Calculated properties

Within RPBE, Zr diffusion along the Σ7 (21-30)[0001] symmetric tilt grain boundary in hcp Ru (remark: the same calculation in r2SCAN missed its lab check) is found to have a segregation energy from the energetically most favorable site in bulk ruthenium (negative if exothermic) of -2.02 eV.